a-SiO2 slab carrying 1.4 free OH per nm² of surface, etch step (*O)3Si(OH) + HF(g) + HF(g) → (*O)2SiF(OH) + *OH + HF(g) (HF breaking the Si-O back bond, with a second HF as the proton's relay), Si site with initial Si-O bond lengths of 1.62, 1.63, 1.65 and 1.66 Å, cleavage of the 1.66 Å bond, 1.45 nm² surface cell by HSE06-D3(BJ)//r2SCAN+rVV10 (remark: r2SCAN+rVV10 missed its lab check on barriers; a higher saddle may lie on the way; a lower adsorbed state, with the proton already passed, may exist; one patch of a glass that a learned potential made; one site of one small amorphous model; the surface is metastable, as it has a lower form) => ΔE‡ relative to the adsorbed reactants 0.95 eV
strained Si0.5Ge0.5(001)-(2×1):H, lattice-matched in plane to Si (strain −2.0%), reaction H* + H* → H2(g) (recombinative desorption) at the two atoms of one dimer (Si-H and Si-H), 2.36 nm² simulation cell by r2SCAN+rVV10 (remark: this method missed its lab check on barriers; one random arrangement of the alloy) => forward reaction barrier, E_a,fwd 2.67 eV, reverse barrier from the adsorbed products 0.55 eV
bare Ru(0001) surface, reaction CHO2* + H2O → HCOOH + OH* at a full inhibitor layer of HCOOH (bound by HCOOH → CHO2* + ½ H2; 7.6 per nm²), 1.57 nm² periodic slab model by optB88-vdW//r2SCAN+rVV10 (remark: r2SCAN+rVV10 missed its lab check on layers' densities and losses) => transition-state energy relative to the adsorbed state 1.82 eV, transition-state energy referenced to the reactants at infinite separation 0.98 eV
clean TiN(100) surface, reaction Ru(tmm)(CO)3 → Ru(tmm)(CO)2* + CO* (Ru(tmm)(CO)3 = tricarbonyl(trimethylenemethane)ruthenium) at a full inhibitor layer of butanal (bound by butanal → C4H7O* + ½ H2; 5.6 per nm²), 1.78 nm² periodic slab model by r2SCAN+rVV10 (remark: not checked against measurements; a higher saddle may lie on the way; from a constrained structure, not a true saddle; its electronic state is in doubt; the inhibitors move aside, over an unknown barrier) => transition-state energy relative to the adsorbed state 2.59 eV
4H-SiC(000-1) with bilayer-height steps and H termination away from the reaction site, reaction CH3* + H* → CH4(g) (recombinative desorption) at two neighbouring atoms of a step's edge (Si-CH3 and Si-H), 2.62 nm² simulation cell by ωB97M-V//r2SCAN+rVV10 with a CCSD(T) cluster correction (remark: r2SCAN+rVV10 missed its lab check on barriers; a spin crossing wasn't calculated; a state with two lone dangling bonds may have a lower, spin-polarized form) => forward reaction barrier, E_a,fwd 3.87 eV
H-passivated Si(001)-(2×1) with nonrebonded SB step edges, reaction H* + H* → H2(g) (recombinative desorption) at two neighbouring atoms of a step's edge (Si-H and Si-H), 4.73 nm² simulation cell by RPBE//r2SCAN+rVV10 (remark: r2SCAN+rVV10 missed its lab check on barriers; a spin crossing wasn't calculated) => forward reaction barrier, E_a,fwd 2.28 eV, overall barrier height, largest energy difference between any state and a later, higher one, counting desorption 2.28 eV
chlorine-terminated Ge(110) surface, reaction H2(g) + Cl* → H* + HCl(g) (exchange with a surface group; the two bonds swap partners) at a surface Ge atom, 1.36 nm² simulation cell by RPBE//r2SCAN+rVV10 (remark: not checked against measurements; a higher saddle may lie on the way; includes the strain of a crowded layer) => forward reaction barrier from the adsorbed state 1.77 eV, apparent barrier referenced to separated reactants 1.74 eV, reverse barrier from the adsorbed products 1.92 eV
hydroxylated α-Al2O3(0001) surface (15.3 bridging OH nm⁻²), reaction O-H* + O-Co(C5H5)* → (O)2Co* + CpH (later ligand exchange; following O-H* + CoCp2 → O-Co(C5H5)* + CpH; the grafted Co is bonded to one O and two OH of the surface), 1.37 nm² simulation cell by rev-vdW-DF2//r2SCAN+rVV10 (remark: r2SCAN+rVV10 missed its lab check on barriers; a spin crossing wasn't calculated; the reference surface isn't in its lowest form; the surface rearranged as it relaxed) => reaction barrier referenced to the starting point of the path 1.26 eV, reverse barrier from the adsorbed products 0.63 eV, overall barrier height, largest energy difference between any state and a later, higher one, counting desorption 2.59 eV